Simulation summary

Task: estimate the HSE result for Ga on Si's site in α-quartz SiO2 (space group P3221) (charge +1, spin 1, about C1 symmetry, nucleus: Si with 4 O at 1.58 to 1.69 Å, 1.69 Å from the atom with the most spin, the higher in isotropic coupling's size of 2 such) (remark: HSE06, which gave the structure, may spread the hole too far).
Answer: net spin on the atom (in its Voronoi cell) -0.015 electrons, net s spin on the atom (in its PAW sphere) -0.004 electrons, net p spin on the atom (in its PAW sphere) -0.011 electrons and net d spin on the atom (in its PAW sphere) -0.003 electrons

Task: estimate the DD-PBE0 on HSE06 geometries result for Al on Si's site next to interstitial H in 4H-SiC (space group P63mc) (4H polytype, charge -1, spin 1/2, on the quasi-cubic site of Si, about Cs symmetry, nucleus: Si with 4 C at 1.87 to 1.91 Å and 1 H at 1.94 Å, 1.94 Å from the atom with the most spin, mean of 2 alike) (remark: this charge is never the stable one).
Answer: net spin on the atom (in its Voronoi cell) 0.016 electrons

Q: What does HSE give for a Fe-for-Si substitution in β-trisilicon tetranitride (charge +1, spin 5/2, about Cs symmetry, nucleus: Si with 4 N at 1.72 to 1.74 Å, 3.03 Å from the atom with the most spin, mean of 4 alike) (remark: a state with opposed spins is lower; not HSE06's ground state)?
A: The net spin on the atom (in its Voronoi cell) is 0.016 electrons, the net s spin on the atom (in its PAW sphere) is 0.002 electrons, the net p spin on the atom (in its PAW sphere) is 0.004 electrons and the net d spin on the atom (in its PAW sphere) is 0.006 electrons.

Task: estimate the DD-PBE0 on HSE06 geometries result for a vacant O site in m-zirconium(IV) oxide (charge +1, spin 1/2, on the O site with 3 Zr at a mean 2.09 Å, about C1 symmetry, nucleus: Zr with 6 O at 2.05 to 2.17 Å, 4.15 Å from the atom with the most spin).
Answer: net spin on the atom (in its Voronoi cell) 0.177 electrons

Task: estimate the r²SCAN on HSE06 geometries result for antisite Si on the Hf sublattice in zircon-type hafnium(IV) silicate (charge -1, spin 1/2, about C1 symmetry, nucleus: Hf with 8 O at 2.07 to 2.27 Å, 6.85 Å from the atom with the most spin).
Answer: net spin on the atom (in its Voronoi cell) 0.001 electrons

Task: estimate the PBEsol on HSE06 geometries result for a substitutional Ni atom in elemental silicon (Si) (charge -1, spin 1/2, about Cs symmetry, nucleus: Si with 1 Ni at 2.23 Å and 3 Si at 2.31 to 2.40 Å, 2.23 Å from the atom with the most spin) (remark: not the lowest state that a search found; the ground state is unsure).
Answer: net spin on the atom (in its Voronoi cell) 0.013 electrons

Task: estimate the r²SCAN on HSE06 geometries result for N on O's site next to a vacancy of O in HfZrO4 (space group Pc) (polar orthorhombic phase, Hf and Zr in alternate (001) planes, charge 0, spin 1/2, on the O site with 1 Hf and 2 Zr at a mean 2.11 Å and the O site with 2 Hf and 2 Zr at a mean 2.19 Å, about C1 symmetry, nucleus: Hf with 6 O at 2.06 to 2.27 Å and 1 N at 2.15 Å, 6.1 Å from the atom with the most spin).
Answer: net spin on the atom (in its Voronoi cell) 0.011 electrons

Q: What does HSE give for a H interstitial defect next to a F interstitial defect in gallium mononitride (GaN) (charge +1, spin 1/2, about C1 symmetry, nucleus: F with 2 Ga at 1.88 to 1.91 Å and 1 N at 2.07 Å, part of the defect, 2.07 Å from the atom with the most spin) (remark: a lower, rearranged state exists)?
A: The net spin on the atom (in its Voronoi cell) is 0.091 electrons, the net s spin on the atom (in its PAW sphere) is 0.006 electrons and the net p spin on the atom (in its PAW sphere) is 0.079 electrons.

Task: estimate the PBEsol on HSE06 geometries result for a vacant Si site in sinoite (disilicon dinitride oxide) (charge -3, spin 1/2, about C1 symmetry, nucleus: Si with 2 O at 1.67 Å and 2 N at 1.67 to 1.74 Å, part of the defect, 1.67 Å from the atom with the most spin).
Answer: net spin on the atom (in its Voronoi cell) 0.011 electrons

Q: What does r²SCAN on HSE06 geometries give for P on Ga's site in zinc-blende GaAs (space group F-43m) (charge +1, spin 1/2, about C3v symmetry, nucleus: As with 4 Ga at 2.45 Å, 7.99 Å from the atom with the most spin, mean of 6 alike)?
A: The net spin on the atom (in its Voronoi cell) is 0.003 electrons.

Q: What does DD-PBE0 on HSE06 geometries give for Ti on Hf's site next to a vacancy of O in monoclinic HfO2 (space group P21/c) (charge -2, spin 1, on the O site with 4 Hf at a mean 2.20 Å, about C1 symmetry, nucleus: Hf with 6 O at 2.05 to 2.26 Å, 3.25 Å from the atom with the most spin)?
A: The net spin on the atom (in its Voronoi cell) is 0.035 electrons.